With r2SCAN meta-GGA, we obtain for the (010) surface plane of ordered Mg0.4Cd0.6S0.2Te0.8 [Cm] (6.7 Å slab) a conduction band minimum below the vacuum level of 3.43 eV.
With HSE06 hybrid DFT, we obtain for the (11-20) surface plane of Al2Ga2NP3 [R3m] (7.3 Å slab) a conduction band minimum below the vacuum level of 3.66 eV.
With r²SCAN+SOC, we obtain for the (010) surface of LuO2 [C2/m] (3.6 Å film) a conduction band minimum below the vacuum level of 1.96 eV.
With HSE03, we obtain for a (110)-oriented slab of radium telluride (RaTe) (~13 Å thick, outermost Ra replaced by Sr) a conduction band minimum below the vacuum level of 2.73 eV.
Calculations on the (010) surface plane of B4P2AsSb [Cm] (8.4 Å slab) with DFT-LDA yield a conduction band minimum below the vacuum level of 4.93 eV.
With HSE06 hybrid DFT, we obtain for the (010) surface plane of lithium azide (LiN3) (6.6 Å slab) a conduction band minimum below the vacuum level of 1.23 eV.
With HSE06 hybrid DFT, we obtain for a 2D sheet of AlCoCl6 a conduction band minimum below the vacuum level of 4.91 eV.
Calculations on the (100) surface plane of GdSr2O4 [Pbam] (6.1 Å slab) with HSE06 hybrid DFT (remark: doubtful: the cells may be in different spin or electronic states, so their differences needn't come from the stated change) yield a conduction band minimum below the vacuum level of 4.76 eV.
With HSE12, we obtain for a bromine dopant on an iodine site in a sheet of ZrS2I2 (site fraction 1/12) a conduction band minimum below the vacuum level of 4.23 eV.
With HSE06 hybrid DFT, we obtain for the (110) surface plane of AlTlFr2F6 [Fm-3m] (6.4 Å slab) a conduction band minimum below the vacuum level of 1.44 eV.
With HSE06+D3(BJ), we obtain for the (110) surface of RbKBrI [P4/mmm] (13.8 Å film) a conduction band minimum below the vacuum level of 1.43 eV.
With HSE06 hybrid DFT, we obtain for a sheet of LiH2N a conduction band minimum below the vacuum level of 1.12 eV.